Computed values

PET-OMat-S (machine-learned potential) predicts that CaMn2NP (Cmcm) has a Hill-averaged shear modulus GH of 78.05 GPa, a VRH-averaged elastic modulus E of 195.4 GPa, a Poisson's ratio (Voigt–Reuss–Hill average) of 0.252, an isotropic aggregate VP of 6.840 km s⁻¹, a polycrystalline transverse sound velocity of 3.939 km s⁻¹ and an elastic-constant Debye temperature TD of 555.7 K.
PBEsol gives potassium auride oxide (K3AuO) (Pm-3m, No. 221) a Hill-averaged shear modulus GH of 12.66 GPa, a VRH-averaged elastic modulus E of 31.68 GPa, an elastic constant C11 of 46.62 GPa, an elastic constant C12 of 8.49 GPa and an elastic constant C44 of 9.57 GPa.
SevenNet-0 (machine-learned potential) gives InSnNi (Imma, No. 74) a Hill-averaged shear modulus GH of 12.47 GPa, a VRH-averaged elastic modulus E of 35.72 GPa, a Poisson's ratio (Voigt–Reuss–Hill average) of 0.432, an isotropic aggregate VP of 3.618 km s⁻¹, a polycrystalline transverse sound velocity of 1.254 km s⁻¹ and an elastic-constant Debye temperature TD of 155.4 K.
PET-MAD-S 1.6 (machine-learned potential) predicts that Bi2SnZn (R3m, No. 160) has a Hill-averaged shear modulus GH of 16.73 GPa, a VRH-averaged elastic modulus E of 43.47 GPa, an elastic constant C11 of 67.55 GPa, an elastic constant C12 of 27.40 GPa, an elastic constant C13 of 19.62 GPa and an elastic constant C33 of 58.62 GPa.
PET-OMAD-S (machine-learned potential) gives Zr2Hf4Mg3 (P-1, No. 2) a Hill-averaged shear modulus GH of 30.44 GPa, a VRH-averaged elastic modulus E of 79.17 GPa, a max. Γ phonon freq. (computed cell) of 223.1 1/cm, an excess enthalpy over a mechanical mixture of R-3m MgZr2 and R-3m MgHf2 of -1.161 meV atom⁻¹, a Poisson's ratio (Voigt–Reuss–Hill average) of 0.300 and an isotropic aggregate VP of 3.639 km s⁻¹.
PET-OMat-S (machine-learned potential) gives Y2MgSiO6 (R-3, No. 148) a Hill-averaged shear modulus GH of 80.77 GPa, a VRH-averaged elastic modulus E of 206.6 GPa, an elastic constant C11 of 301.4 GPa, an elastic constant C12 of 111.7 GPa, an elastic constant C13 of 64.87 GPa and an elastic constant C33 of 316.6 GPa.
PET-OMat-S (machine-learned potential) predicts that CoFeSi4 (I422, No. 97) has a Hill-averaged shear modulus GH of 88.90 GPa, a VRH-averaged elastic modulus E of 227.0 GPa, an elastic constant C11 of 305.7 GPa, an elastic constant C12 of 96.28 GPa, an elastic constant C13 of 102.8 GPa and an elastic constant C33 of 308.3 GPa.
PET-OMat-S (machine-learned potential) predicts that Sc2GeS (R-3m, No. 166) has a Hill-averaged shear modulus GH of 38.03 GPa, a VRH-averaged elastic modulus E of 98.14 GPa, an elastic constant C11 of 111.2 GPa, an elastic constant C12 of 55.46 GPa, an elastic constant C13 of 59.56 GPa and an elastic constant C33 of 134.1 GPa.
SevenNet-l3i5 (machine-learned potential) predicts that Mo2HfSiC4 (P3m1, No. 156) (remark: doubtful: it relaxed to a cell whose proportions differ from the given one's by over 8%) has a Hill-averaged shear modulus GH of 33.23 GPa, a VRH-averaged elastic modulus E of 94.49 GPa, an elastic constant C11 of 260.2 GPa, an elastic constant C12 of 160.5 GPa, an elastic constant C13 of 163.8 GPa and an elastic constant C33 of 323.4 GPa.
PET-OMat-S (machine-learned potential) predicts that ZnBaGe (P-6m2, No. 187) has a Hill-averaged shear modulus GH of 24.46 GPa, a VRH-averaged elastic modulus E of 60.50 GPa, an elastic constant C11 of 78.47 GPa, an elastic constant C12 of 24.91 GPa, an elastic constant C13 of 18.48 GPa and an elastic constant C33 of 66.39 GPa.
PET-MAD-S 1.6 (machine-learned potential) gives ordered ZnSn0.5Si0.5Sb0.5P1.5 (P1, No. 1) a Hill-averaged shear modulus GH of 39.58 GPa, a VRH-averaged elastic modulus E of 99.06 GPa, a max. Γ phonon freq. (computed cell) of 430.8 1/cm, an excess enthalpy over a mechanical mixture of I-4 Zn2SnSiP4 and I-4 Zn2SnSiSb4 of 38.53 meV atom⁻¹, a Poisson's ratio (Voigt–Reuss–Hill average) of 0.251 and an isotropic aggregate VP of 5.138 km s⁻¹.
MACE-MPA-0 (machine-learned potential) predicts that SnAuZr4C2 (P-6m2, No. 187) has a Hill-averaged shear modulus GH of 67.61 GPa, a VRH-averaged elastic modulus E of 176.0 GPa, an elastic constant C11 of 246.4 GPa, an elastic constant C12 of 102.8 GPa, an elastic constant C13 of 95.31 GPa and an elastic constant C33 of 249.5 GPa.
rVV10 gives ScGeTe3 (P-31m) a Hill-averaged shear modulus GH of 15.85 GPa, a VRH-averaged elastic modulus E of 39.99 GPa, an elastic constant C11 of 70.79 GPa, an elastic constant C12 of 18.96 GPa and an elastic constant C13 of 14.13 GPa.
MACE-MPA-0 (machine-learned potential) predicts that CaAg2SiTe4 (I-42m, No. 121) has a Hill-averaged shear modulus GH of 9.98 GPa, a VRH-averaged elastic modulus E of 27.16 GPa, an elastic constant C11 of 64.68 GPa, an elastic constant C12 of 38.72 GPa, an elastic constant C13 of 30.60 GPa and an elastic constant C33 of 26.55 GPa.
Stillinger-Weber (force field) predicts that CdHgZn4Se2Te4 (C2) has a Hill-averaged shear modulus GH of 21.70 GPa, a VRH-averaged elastic modulus E of 57.42 GPa, a max. Γ phonon freq. (computed cell) of 301.1 1/cm, an excess enthalpy over a mechanical mixture of Imm2 HgZn2SeTe2 and Imm2 CdZn2SeTe2 of -0.068 meV atom⁻¹, a Poisson's ratio (Voigt–Reuss–Hill average) of 0.323 and an isotropic aggregate VP of 3.684 km s⁻¹.
PET-OMat-S (machine-learned potential) gives TiAuAg2 (I4/mmm) a Hill-averaged shear modulus GH of 38.49 GPa, a VRH-averaged elastic modulus E of 104.3 GPa, an elastic constant C11 of 151.7 GPa, an elastic constant C12 of 115.7 GPa, an elastic constant C13 of 100.9 GPa and an elastic constant C33 of 143.8 GPa.
PBEsol predicts that K2NaOI (P4/mmm) has a Hill-averaged shear modulus GH of 16.04 GPa, a VRH-averaged elastic modulus E of 39.32 GPa, an elastic constant C11 of 45.17 GPa, an elastic constant C12 of 7.24 GPa and an elastic constant C13 of 14.71 GPa.
PBEsol gives magnesium gallate (MgGa2O4) (Cmcm, No. 63) a Hill-averaged shear modulus GH of 89.07 GPa, a VRH-averaged elastic modulus E of 231.1 GPa, a max. Γ phonon freq. (computed cell) of 695.9 1/cm, a Poisson's ratio (Voigt–Reuss–Hill average) of 0.297, an isotropic aggregate VP of 7.344 km s⁻¹ and a polycrystalline transverse sound velocity of 3.943 km s⁻¹.
MACE-MPA-0 (machine-learned potential) gives AgCuLa2Ca2P4 (Cm, No. 8) a Hill-averaged shear modulus GH of 16.33 GPa, a VRH-averaged elastic modulus E of 44.10 GPa, a Poisson's ratio (Voigt–Reuss–Hill average) of 0.350, an isotropic aggregate VP of 4.011 km s⁻¹, a polycrystalline transverse sound velocity of 1.925 km s⁻¹ and an elastic-constant Debye temperature TD of 221.5 K.
PET-MAD-S 1.6 (machine-learned potential) gives Sn4AgCdMg2Sr2 (C222, No. 21) a Hill-averaged shear modulus GH of 24.64 GPa, a VRH-averaged elastic modulus E of 62.53 GPa, a max. Γ phonon freq. (computed cell) of 236.8 1/cm, an excess enthalpy over a mechanical mixture of I-4m2 SrMgAgSn2 and I-4m2 SrMgCdSn2 of -4.170 meV atom⁻¹, a Poisson's ratio (Voigt–Reuss–Hill average) of 0.269 and an isotropic aggregate VP of 3.729 km s⁻¹.
PET-OMAD-S (machine-learned potential) gives Ti3NbC2N2 (I4/mmm, No. 139) a Hill-averaged shear modulus GH of 165.6 GPa, a VRH-averaged elastic modulus E of 406.8 GPa, an elastic constant C11 of 546.2 GPa, an elastic constant C12 of 98.37 GPa, an elastic constant C13 of 103.3 GPa and an elastic constant C33 of 544.2 GPa.
SevenNet-l3i5 (machine-learned potential) gives Rb4Br2IClF4 (Amm2, No. 38) a Hill-averaged shear modulus GH of 5.80 GPa, a VRH-averaged elastic modulus E of 15.37 GPa, a Poisson's ratio (Voigt–Reuss–Hill average) of 0.326, an isotropic aggregate VP of 2.528 km s⁻¹, a polycrystalline transverse sound velocity of 1.286 km s⁻¹ and an elastic-constant Debye temperature TD of 139.3 K.
PET-OMAD-S (machine-learned potential) gives ScAgZnAl (F-43m) a Hill-averaged shear modulus GH of 30.92 GPa, a VRH-averaged elastic modulus E of 83.57 GPa, an elastic constant C11 of 111.5 GPa, an elastic constant C12 of 84.83 GPa, an elastic constant C44 of 53.75 GPa and a Poisson's ratio (Voigt–Reuss–Hill average) of 0.351.
PET-OMat-S+D3(BJ) (machine-learned potential) predicts that GaPSSe3 (P1, No. 1) has a Hill-averaged shear modulus GH of 18.16 GPa, a VRH-averaged elastic modulus E of 43.83 GPa, a Poisson's ratio (Voigt–Reuss–Hill average) of 0.207, an isotropic aggregate VP of 3.412 km s⁻¹, a polycrystalline transverse sound velocity of 2.074 km s⁻¹ and an elastic-constant Debye temperature TD of 235.8 K.